First-principles data

Compound, Space group, Case, Functional, Remark, Result
PtZr₂S₆, #162, under biaxial strain of +2% in the (0001) plane, mBJ, -, onset of strong absorption (10 per μm) 2.082 eV; reflectance at 589 nm 39.08 %; refractive index at 589 nm 4.256; extinction coefficient at 589 nm 0.564; refractive index at 193 nm 1.706; extinction coefficient at 193 nm 1.578
β-chromium orthophosphate, #63, nonmagnetic calculation, mBJ, -, calculated band gap 0.00 eV
AgCo₄Rh₃, #8, -, DFT (r2SCAN), -, density of states within about 0.2 eV of the Fermi level 0.824 states/eV per atom; spin polarisation near the Fermi level -34.68 %; largest spin moment on one atom 2.131 μB
BiNaCl₆, #166, -, DFT (r2SCAN), doubtful, hole mass (harmonic mean over directions) 1.768 m_e
PtSeTe, P3m1, -, optB88-vdW, -, volume 24.2 Å³ per atom
Mo₄SeTe₇, #156, under biaxial strain of -3.6% in the (0001) plane, DFT-LDA, -, "energy relative to the unstrained cell 36.80 meV/atom; mean in-plane stress, positive in tension -7.334 GPa"
ZnCu₂GeSTe₃, #38, -, DFT (PBEsol), -, calculated band gap 0.00 eV
Ga₄AuPt₃Sr₂, #115, under biaxial strain of -1% in the (001) plane, DFT (r2SCAN), -, volume 20.1 Å³ per atom
Ge₂H₆O₂Se, #63, with the lattice vectors of Ge₂H₆O₂S, rVV10, doubtful, hole mass (harmonic mean over directions) 1.995 m_e
Pb2CdSnTe4, R3m, -, PET-MAD-S 1.6 (machine-learned potential), -, volume 32.7 Å³ per atom
ZrTi4O10, P-3m1, -, rVV10, -, formation energy -3.07 eV per atom
dialuminum tritelluride, #109, -, r2SCAN+D3(BJ), -, mean electron effective mass 0.39 electron masses
HfSeTe, Immm, at 4.5 GPa, r2SCAN+D3(BJ), -, volume 31.1 Å³ per atom
Zn₂Pb₅Se₂Te₅, #160, -, DFT (r2SCAN), -, volume 31.6 Å³ per atom
SnAu2InBi, P3m1, -, hybrid DFT (HSE06), -, density of states within about 0.2 eV of the Fermi level 0.314 states/eV per atom
MgCdZnHgS4, Pmm2, on the lattice of MgCdZnHgSe4, PET-OMAD-S (machine-learned potential), -, shear modulus (Hill average) 20.68 GPa; Young's modulus (Hill average) 51.02 GPa; Poisson's ratio (Hill average) 0.234; longitudinal speed of sound in a polycrystal 3.767 km/s; transverse speed of sound in a polycrystal 2.220 km/s; elastic Debye temperature 246.4 K
PtZr₂SiGe, #87, with the lattice vectors of Ti₂PtSiGe, r2SCAN+SOC, -, density of states within about 0.4 eV of the Fermi level 0.380 states/eV per atom
AlGaNSb, #156, -, DFT-LDA, doubtful, mean Fermi velocity 9.007 10⁵ m/s
Sc₂AgCuBa₄O₈, #139, -, MACE-MPA-0 (machine-learned potential), without LO-TO splitting, highest zone-center phonon frequency 617 cm⁻¹
SnW₄V₄, #44, at 4 GPa, MACE-MPA-0 (machine-learned potential), -, volume 15.2 Å³ per atom
InGaAl2P2SbAs, Cm, "-3% biaxial strain in the (010) plane, other dimensions held", PBE0, -, calculated band gap 1.48 eV
Cu₅Co₄, #139, -, SOGGA, doubtful: it includes the strain energy of another functional's geometry, formation energy 0.14 eV per atom
BiSn₂AsSe₂S₃, #8, -, PET-OMat-S (machine-learned potential), -, formation energy -0.28 eV per atom
Cd₅PbS₆, #156, -, PET-OMat-S (machine-learned potential), without LO-TO splitting, highest zone-center phonon frequency 286 cm⁻¹